| formula | case | theory | remark | result |
|---|---|---|---|---|
| Ga-substituted AlN in the layered hexagonal phase, kept flat, with Ga at 33.3% cation-site occupancy | stress-free, one quasi-random Al32Ga16N48 cell | HSE06 on r2SCAN+rVV10 geometries | not checked against measurements | energy relative to the wurtzite phase 346.9 meV per formula unit |
| gas-phase reaction Fe(CO)4(NCMe) → Fe(CO)4 + MeCN | NCMe: acetonitrile | a collision-limit estimate on ωB97M(2)//PBE0-D3(BJ) | not checked against measurements; far from the other functionals; a ground state's spin is unsure | log10 of an upper bound on the high-pressure rate constant in s⁻¹ (200 °C) -0.7; log10 of an upper bound on the high-pressure rate constant in s⁻¹ (300 °C) 2.8; log10 of an upper bound on the high-pressure rate constant in s⁻¹ (400 °C) 5.2 |